First-principles data

formula & symmetry & method & result \\
\hline
TaSb3S8 & R-3m & r2SCAN+rVV10 & formation energy -0.47 eV per atom \\
Sc3ZrRh4 & R-3m & DFT-r2SCAN & permittivity at 633 nm (ε1) -3.5; permittivity at 633 nm (ε2) 12 \\